DFT results

At the PBEsol ΔSCF on r2SCAN+rVV10 geometries level, a C atom (bonded to 2 H, N and C; one of 3 alike) of intact adsorbed Hf(NEtMe)4 on uncovered (110) face of tungsten (adsorbate coverage of 0.67 per nm²) (remark: its lab check passed, but had no case like this) shows a C 1s binding energy (referenced to the Fermi level, calibrated to one measured line) of 285.57 eV.